{"formula": "orthorhombic WPb3O5BrCl", "sg": "Cmcm, orthorhombic", "case": "-3% biaxial strain in the (010) plane", "xc": "PBE", "calculated E_g [eV]": 2.34}
{"formula": "YSc2In2N5", "sg": "Cmcm", "xc": "HSE06", "calculated E_g [eV]": 1.68}
{"formula": "NaI", "sg": "Pm-3m", "xc": "PW91", "calculated E_g [eV]": 2.35, "experiment": "NaI (Fm-3m): band gap = 5.8 eV"}
{"formula": "anatase-type tin dioxide", "case": "at 9 GPa", "xc": "PBEsol", "calculated E_g [eV]": 1.95, "experiment": "SnO2 (phase not stated) at ambient pressure: band gap = 3.6 eV (bulk, approximate)"}
{"formula": "trigonal Pt3SSe5", "sg": "P3m1, trigonal", "case": "+3% biaxial strain in the (0001) plane, other dimensions held", "xc": "LDA", "calculated E_g [eV]": 0.00}
{"formula": "defect chalcopyrite Al2CdTe4", "sg": "I-4, tetragonal", "case": "+3% biaxial strain in the (001) plane, other dimensions held", "xc": "HSE06", "calculated E_g [eV]": 2.50}
{"formula": "rock-salt LiCl", "sg": "Fm-3m", "xc": "GW (G₀W₀@PBE)", "calculated E_g [eV]": 9.24, "experiment": "band gap = 9.4 eV (NaCl structure)"}
{"formula": "Cd3SSe2", "sg": "I-4m2", "xc": "r²SCAN", "calculated E_g [eV]": 1.15}